BEEF-vdW predicts that a tantalum atom occupying a zirconium lattice site in Zr₂N₂Te (No. 164) (1 of 12 replaced) (remark: doubtful: it includes the strain energy of another functional's geometry) has a ΔE_sub of 1.9 eV.

SevenNet-0 (machine-learned potential) gives an yttrium atom occupying a strontium lattice site in SrCuO₂ (No. 63) (1 of 8 replaced) a ΔE_sub of -1.6 eV.

r2SCAN gives a cadmium atom occupying a silver lattice site in YAgIn₅ (No. 123) (1 of 4 replaced) a density of states within about 0.4 eV of the Fermi energy of 0.372 states/eV per atom.

HSE12 predicts that SiGeC₂ (No. 31) has a directionally averaged hole effective mass (harmonic mean) of 0.575 m_0.

r2SCAN predicts that VW₃Rh₈ (No. 12) has a mean nearest-neighbour (NN) distance of tungsten for a coordination number of 12 of 2.695 angstrom and a mean nearest-neighbour (NN) distance of vanadium for a coordination number of 12 of 2.683 angstrom.

r²SCAN+SOC predicts that the neutral germanium self-interstitial in GeNb₂SiSb₂ (No. 115) (24-atom cell, μi = μi(pure element)) has an E_form of 5.3 eV.

PBEsol predicts that the (10-10) face of Y₃PBi₂ (No. 164) (7.3 Å thick film) has a surface energy per unit area of 1.3 J/m2.

HSE06 predicts that the (101) face of CaAg₄Zn₂ (No. 139) (12.5 Å thick film) has an E_vac − EF of 4.1 eV.

rev-vdW-DF2 gives the (100) face of W₇Ag (No. 65) (7.9 Å thick film) a calculated energy gap of 0.0 eV.

PBEsol gives the (11-20) face of CsMnInCl₆ (No. 149) (13.1 Å thick film) a maximum atom-resolved spin moment of 4.426 μB.

optB88-vdW gives MnIr2Al4 (R-3m) a density of states within about 0.2 eV of the Fermi energy of 0.319 states/eV per atom, a spin polarisation near the Fermi level of -22.43 % and a maximum atom-resolved spin moment of 3.007 μB.

MS-PBEl predicts that the (10-10) face of LaRhGa (No. 189) (18.4 Å thick film) has a density of states within about 0.2 eV of the Fermi energy of 0.749 states/eV per atom.